Computed values

Task: estimate the LDA on r2SCAN+rVV10 geometries result for a free-standing (-111) film of 6 cation layers cut from monoclinic (P21/c) ZrO2 (with 2 H2O taken up on each face, doped with 2 Al for Zr and 1 O vacancy per 44 Å² cell, dopants in the second cation layer) (remark: the same calculation in r2SCAN+rVV10 missed its lab check).
Answer: segregation energy from the film's middle (negative if favorable) -0.500 eV per Al